crystal  space group  case  theory  result
SrSnO3  Imma  +6.75% shear strain between [001] and [100]  r2SCAN meta-GGA  lowest optical phonon frequency at Γ (imaginary shown as negative) 30.72 1/cm; average high-frequency dielectric constant 3.985; long-wavelength refractive index n<sub>∞</sub> averaged over polarisation directions 1.996
HfZr4S3Se7  P3m1  -  rVV10  lowest optical phonon frequency at Γ (imaginary shown as negative) 13.55 1/cm